At the hybrid DFT (HSE06) level, the B-Mg pair (B_Si–Mg_Si) in 4H-SiC (4H polytype, charge -2, spin 1/2, on the quasi-cubic site of Si and the quasi-cubic site of Si, about C1 symmetry, nucleus: Si with 4 C at 1.87 to 1.90 Å, 1.87 Å from the atom with the most spin) (remark: the isotropic part lacks core polarization) shows an isotropic ²⁹Si hyperfine coupling a of 32.6 MHz and an axial ²⁹Si hyperfine coupling b (A∥ = a + 2b) of 0.77 MHz.